Simulation summary

crystal	symmetry	system	theory	remark	mean nearest-neighbour distance [Å]	film thickness (nucleus to nucleus) [Å]	minimum nearest-neighbour distance [Å]
CdCrIO6	No. 149	(11-20)-oriented surface, 10.2 Å thin film	HSE06	not the ground state	1.860	10.13	1.553
NTaV2	No. 12	(0 0 1)-oriented surface, 11.2 Å thin film	r2SCAN	doubtful	1.996	10.53	1.890
Mg2Pd2In3	C2/m	(100) surface, 9.1 Å film	r2SCAN	-	2.671	7.595	2.630
As2Ba6Pt	No. 12	(0 1 0)-oriented surface, 9.2 Å thin film	PBEsol	-	3.023	6.830	2.916